DFT results

formula; space group; system; functional; result
tetragonal CoAl3; P4/mmm; ε_biax = +1.6% in the (001) plane; DFT (r2SCAN); lowest ω_opt(Γ) (< 0 if imaginary) 122.6 cm^-1
tetragonal Zn5S2SeTe2; I-4m2; -; DFT (PBE); "elastic modulus C33 74.65 GPa; elastic modulus C44 33.51 GPa; ν_H 0.295; polycrystalline longitudinal sound velocity 4.261 km s⁻¹; v_t (polycrystal) 2.298 km s⁻¹; Debye temperature (elastic) 263.4 K"